When LaFeAl4Ge2 in No. 166 is calculated with optPBE-vdW, the DOS within ~0.2 eV of E_F is 0.599 states/eV per atom.
When KScMnCl6 in No. 149 is calculated with PBEsol+DMFT, the largest long-lived d-shell local moment in the paramagnetic state is 4.873 μ_B and the largest unscreened (instantaneous) d-shell local moment is 4.886 μ_B.
When TaHfMo2P4 in No. 25 is calculated with r²SCAN+SOC, the DOS within ~0.2 eV of E_F is 0.338 states/eV per atom.
When Ag2RuBr6 in No. 225 (on the lattice of K2RuBr6) is calculated with DFT-PBEsol, the lowest optical phonon frequency at Γ (imaginary shown as negative) is -80.29 cm⁻¹.
We ran DFT-PBEsol on Sc3CuO6 in No. 2 (-1.5% biaxial strain in the (010) plane) (remark: doubtful) and found that its mean high-frequency relative permittivity is 7.197 and its orientationally averaged refractive index in the long-wavelength limit is 2.683.
When W2NbS3Se3 in Cm is calculated with SCAN+rVV10, the calculated VBM–CBM gap is 0.00 eV.
When K2MnCl4Br2 in No. 139 is calculated with DFT (LDA), the lowest optical phonon frequency at Γ (imaginary shown as negative) is -27.89 cm⁻¹.
When ScZrRuPt in No. 216 (-1% biaxial strain in the (001) plane) is calculated with SOGGA (remark: without LO-TO splitting), the highest-frequency Γ mode without LO–TO splitting is 258 cm⁻¹.
When ordered Hg0.5Zn0.5Te in No. 122 (at 4.5 GPa) is calculated with HISS, the lowest optical phonon frequency at Γ (imaginary shown as negative) is 27.30 cm⁻¹.
When AuAgIn3Sn in Pmm2 (at 4.5 GPa) is calculated with DFT-HSE06 (remark: without LO-TO splitting), the highest-frequency Γ mode without LO–TO splitting is 168 cm⁻¹.
When TaSi in No. 109 (on the lattice of TaAs) is calculated with HSE12s (remark: without LO-TO splitting), the highest-frequency Γ mode without LO–TO splitting is 382 cm⁻¹.
We ran CHGNet 0.3.0 (machine-learned potential) on Sr2CuZnO4 in No. 123 (-1% biaxial strain in the (001) plane) (remark: without LO-TO splitting) and found that its highest-frequency Γ mode without LO–TO splitting is 682 cm⁻¹.
We ran PET-MAD-S 1.6 (machine-learned potential) on Cd3AlGa2Sb3Te3 in No. 8 and found that its formation energy per atom is -0.38 eV/atom.
When HgAl2Se2 in No. 166 is calculated with DFT (LDA) (remark: doubtful: it relaxed to a cell whose proportions differ from the given one's by over 8%), the CBM effective mass is 0.23 m₀.
We ran DFT-r2SCAN on La3CuSnSe7 in P63 (-2.4% biaxial strain in the (0001) plane) and found that its static dielectric constant κ is 15.9.
When InTi2C in No. 160 is calculated with DFT-PBEsol, the lowest optical phonon frequency at Γ (imaginary shown as negative) is 93.59 cm⁻¹.
We ran DFT-r2SCAN on BaSrMgAs2 in No. 36 (at 1.5 GPa) and found that its average volume per atom is 29.5 A^3/atom.
When MgZn2N2 in No. 164 is calculated with sX-LDA, the calculated VBM–CBM gap is 1.24 eV.
When MgYNi2Bi2 in No. 164 is calculated with AM05, the DOS within ~0.2 eV of E_F is 0.420 states/eV per atom.
We ran SCAN on Ti3TaN in No. 221 (on the lattice of Hf3TaN) and found that its DOS within ~0.2 eV of E_F is 0.651 states/eV per atom.
We ran SevenNet-0 (machine-learned potential) on HfZrV2Sn2 in Cmcm (remark: doubtful: it relaxed to a cell whose proportions differ from the given one's by over 8%) and found that its polycrystalline transverse sound velocity is 1.613 km s⁻¹ and its Debye temperature (elastic) is 198.3 K.
When Cd2MgSe2Te in No. 156 is calculated with DFT-PBEsol, the lowest optical phonon frequency at Γ (imaginary shown as negative) is 30.65 cm⁻¹, the average lattice thermal conductivity at 300 K is 5.231 W/mK, the κ_L (⊥ c, 300 K) is 5.584 W/mK, the κ_L along the c axis at 300 K is 4.525 W/mK and the directionally averaged lattice thermal conductivity at 300 K without isotope scattering is 5.346 W/mK.
We ran DFT-PBEsol on FeGe2 in I4/mcm (-2.4% uniaxial strain along [001], other dimensions held) and found that its lowest optical phonon frequency at Γ (imaginary shown as negative) is 154.4 cm⁻¹.
We ran DFT-PBEsol on AuCd-type MoIr and found that its formation energy per atom is -0.34 eV/atom.